With PBEsol, we obtain for InAl3P2Sb2 in Cm a transverse speed of sound in a polycrystal of 2.832 km/s and an elastic Debye temperature of 317.7 K.
Calculations on TaTi3Mo2Pt2 in I4mm with EAM (force field) yield a transverse speed of sound in a polycrystal of 2.300 km/s and an elastic Debye temperature of 301.9 K.